Simulation summary

| Crystal | Space group | System | Theory | Result |
|---|---|---|---|---|
| rhombohedral Sb₂Se₃ | - | two-dimensional structure, 1 layer | PBE+D3(BJ) | mean distance to the nearest neighbour 2.828 Å; height between the outermost atoms 6.895 Å; lattice constant a 3.998 Å |
| AlTaO4 | Pbcn | (010) surface, 16.9 Å film | PBEsol | mean distance to the nearest neighbour 1.856 Å; distance between the film's outermost nuclei 15.72 Å; shortest distance between two atoms 1.771 Å |
| B20 CoSi | P213 | (001) surface, 11.1 Å film | PBE | mean distance to the nearest neighbour 2.313 Å; distance between the film's outermost nuclei 9.565 Å; shortest distance between two atoms 2.289 Å |
| cubic La₃Ga | No. 221 | (111) slab, 5.7 Å film | PBE | mean distance to the nearest neighbour 3.148 Å; distance between the film's outermost nuclei 2.798 Å; shortest distance between two atoms 3.148 Å |
| hexagonal Co₂AsI | No. 187 | (11-20) slab, 9.0 Å film | PBEsol | mean distance to the nearest neighbour 2.371 Å; distance between the film's outermost nuclei 8.035 Å; shortest distance between two atoms 2.251 Å |
| rock salt YN | - | (110) slab, 5.2 Å film | PBE | mean distance to the nearest neighbour 2.374 Å; distance between the film's outermost nuclei 3.288 Å; shortest distance between two atoms 2.360 Å |
| hexagonal TaNbC₂ | No. 187 | (11-20) slab, 7.4 Å film | r2SCAN | mean distance to the nearest neighbour 2.081 Å; distance between the film's outermost nuclei 6.068 Å; shortest distance between two atoms 2.007 Å |
| rhombohedral VCrCl₆ | No. 146 | two-dimensional structure, 2 layers | rev-vdW-DF2 | mean distance to the nearest neighbour 2.348 Å; height between the outermost atoms 8.420 Å; mean spacing of the layers 5.731 Å |